Simulation summary

VSi3C4 (P3m1) by DFT (LDA) → density of electronic states g(E) within roughly 0.2 eV on either side of the Fermi level 0.359 states/eV per atom, spin polarization P close to the Fermi level -10.54 %, maximum spin magnetic moment on a single atom 0.185 Bohr magnetons
PbCl2 (Fm-3m, cubic) by GW (G0W0 from LDA) → computed Eg^dir 5.580 eV; vs experiment: PbCl2 (orthorhombic, Pnma): band gap = 4.86 eV (5 K, from n=1 and n=2 excitons, assumed hydrogenic, exciton series)
Hg2Cd2S3Se (P3m1, trigonal), (10-10) biaxial strain, ε∥ = +2%, ε⊥ = 0 by PET-OMat-S (machine-learned potential) → lowest zone-center optical phonon frequency (negative if imaginary) 24.32 cm⁻¹
rutile (TiO2), (001) biaxial strain, ε∥ = -3%, ε⊥ = 0 by Buckingham (force field) (remark: without LO-TO splitting) → highest-frequency Γ mode without LO–TO splitting 988 cm⁻¹; vs experiment: unstrained TiO2 (rutile, P42/mnm): highest zone-centre phonon = 826 cm⁻¹ (Raman-active B2g mode)